We ran HSE06 on monoclinic KBe2F5 (C2) and found that its volume is 14 Å³/atom. When orthorhombic K2CdSiTe4 (Fmm2) (under biaxial strain of +0.75% in the (010) plane) is calculated with PBEsol, the volume is 32 Å³/atom.